- orthorhombic InAlAsSb (Pmn21), neutral Vac_As, pure-element reservoirs, 32-atom supercell: r2SCAN formation energy 3.2 eV
- rhombohedral Mg4Au2Sn (R-3m), neutral Vac_Mg (11-fold site), pure-element reservoirs, 28-atom supercell: PBEsol formation energy 0.7 eV